According to r2SCAN+D4, monoclinic niobium oxytriiodide (No. 5) has a volume of 32 Å³ per atom.
At the r2SCAN level, Nb2PbC (P-3m1) shows a volume of 18 Å³ per atom.